compound & space group & functional & static relative permittivity \\
\hline
vanadium dioxide fluoride & Cc & r2SCAN & 29.6 \\
ordered Ba$_{0.5}$Sr$_{0.5}$ZrSe$_{0.5}$S$_{2.5}$ & P2$_{1}$/m & r2SCANh & 22.5 \\
LiO$_{6}$TaW & R3 & r2SCAN & 42.4 \\
ordered Sc$_{0.125}$Al$_{0.875}$N & Pm & r2SCAN & 8.9 \\